Simulation summary

SevenNet-l3i5 (machine-learned potential) run on ZrTiO4 in C2/m, (100) surface, 6.1 Å film finished: surface formation energy = 0.49 J m-2
SevenNet-l3i5 (machine-learned potential) run on Ni₂HfSi₂(100) surface in I4/mmm, 7.5 Å thick layer finished: surface formation energy = 1.68 J m-2
LDA run on ordered Cd₀.₅Hg₀.₅S(112̄0) surface in P3m1, 8.4 Å thick layer (remark: doubtful: it includes the strain energy of another functional's geometry) finished: surface formation energy = 0.42 J m-2
r2SCAN run on Pt2Mo-type Ni₂V(001) surface in Immm, 11.3 Å thick layer (remark: doubtful: it includes the strain energy of another functional's geometry) finished: surface formation energy = 2.99 J m-2
vdW-DF-C09 run on AlGa₃P₃As(112̄0) surface in R3m, 9.7 Å thick layer (remark: doubtful: it includes the strain energy of another functional's geometry) finished: surface formation energy = 1.00 J m-2
PBEsol run on Y₂CH₂(112̄0) surface in P3̄m1, 3.6 Å thick layer finished: surface formation energy = 1.33 J m-2
EAM (force field) run on NiPdCoFe₃(010) surface in Amm2, 5.3 Å thick layer finished: surface formation energy = 1.72 J m-2
LDA run on GaP(0001) surface in R3̄m, 6.4 Å thick layer (remark: doubtful: it includes the strain energy of another functional's geometry) finished: surface formation energy = 1.19 J m-2; vs experiment: GaP (F-43m): surface energy 2 J/m² (single crystal, (111) face, indentation bend fracture)